Within ωB97M-V//ωB97X-D3(BJ), the gas-phase dissociation Zn(OH)(dmap)⁻ → Zn(OH)⁻ + dmap (dmap: 1-dimethylamino-2-propoxo) (remark: not checked against measurements; the ion is at best metastable; a dipole-bound anion wouldn't show in this basis) is found to have a dissociation energy (T = 0 K) of 2.49 eV.

Within DFT (LDA), t-Hf0.5Zr0.5O2 (P42/nmc) with 6.25% N on the anion sites and 3.12% compensating O vacancies (per O site) (no applied stress, one SQS realization with cell contents Hf16Zr16O58N4) (remark: not checked against measurements) is found to have a smallest of the three pseudocubic lattice parameters of 5.026 Å, a bpc (apc ≤ bpc ≤ cpc) of 5.030 Å and a long-axis lattice parameter of the pseudocubic cell of 5.075 Å.

Rb3Cu8Se6 (C2/m) (structure optimized with r2SCAN, axes chosen so that a > c > b) was studied in HSE06 + Boltzmann transport with a constant relaxation time (remark: the same calculation in r2SCAN missed its lab check on Hall coefficients for a constant mean free path; so anisotropic that a polycrystal's value can lie far from the mean; numerically unsure, as it hardly conducts in one direction), where its ordinary ⟨RH⟩ (295 K, B → 0, orientation average) equals 0.535 ×10⁻¹⁰ m³/C.

a neutral Ne atom interacting with a neutral Sb atom in vacuum (lowest-energy spin-unrestricted solution found) was studied in scalar-relativistic r²SCAN, where its spin-squared expectation value ⟨S²⟩ at 0.2 Å equals 0.75, its spin-squared expectation value ⟨S²⟩ at 0.25 Å equals 0.75, its spin-squared expectation value ⟨S²⟩ at 0.3 Å equals 0.75, its spin-squared expectation value ⟨S²⟩ at 0.35 Å equals 0.76, its spin-squared expectation value ⟨S²⟩ at 0.4 Å equals 0.76 and its spin-squared expectation value ⟨S²⟩ at 0.45 Å equals 0.76.

Within r²SCAN+rVV10, InMe3 adsorbed on fluorinated bixbyite In2O3(111), with 3.4 bridging F per nm² (coverage 0.56 per nm², intact) (remark: partly dissociated, with a bond stretched by over 18%; at best metastable, as a reacted form is lower in r2SCAN+rVV10; a bond of the surface opens) is found to have a shortest interfacial C-In bond, adsorbate C to substrate In of 2.24 Å, a shortest interfacial In-F bond, adsorbate In to substrate F of 2.13 Å and a maximum change in In–C bond length upon adsorption of 0.540 Å.

CH/β-Mo2N(001) (mixed Mo/N termination) was studied in rev-vdW-DF2, where its net atoms-in-molecules (AIM) charge of the adsorbate equals -1.00 e, its work-function difference between the surface with and without the adsorbate, one adsorbate per 1.08 nm² equals -0.05 eV and its top harmonic vibrational frequency of the adsorbed species equals 2814 cm-1.

The reaction Si-O + HBr → Si-Br + H-O of one molecule with one Si-O bond in organosilicate glass (SiCOH) with 25% of its bridges as Si-CH2-Si (Si32C16O48H32 model) (single typical site, bond length 1.6 Å, target Si coordination: 4 O, leaving O coordination: 2 Si, bond angle at O: 158°, evaluated for the reaction product) was studied in r²SCAN+rVV10 (remark: the glass is a bond-switching model; the attacked bond doesn't fully break), where its Bader charge on the attacked Si atom equals 3.19 e, its net atomic charge of the leaving O from Bader analysis equals -1.53 e, its net Bader charge on the reacting molecule's Br equals -0.70 e and its QTAIM charge of the transferred H atom equals 0.67 e.

the reaction CH2CH* → CH2C* + H* on Mo(110) was studied in harmonic transition-state theory on r²SCAN+rVV10//rev-vdW-DF2 (remark: the same calculation in rev-vdW-DF2 missed its lab check on barriers), where its log10 of the rate constant of the forward reaction in s⁻¹ at 200 °C equals 6.8, its log10 of the rate constant of the forward reaction in s⁻¹ at 300 °C equals 7.9, its log10 of the rate constant of the forward reaction in s⁻¹ at 400 °C equals 8.8 and its log10(k_rev/s⁻¹) at 300 °C, per site at unit coverages equals 4.6.